{"compound": "HZnOF", "space_group": "Pnma", "system": "[100]–[010] shear strain: +1.5%", "method": "r2SCAN meta-GGA", "strain energy per atom [meV per atom]": 0.235, "stress in shear [GPa]": 0.537}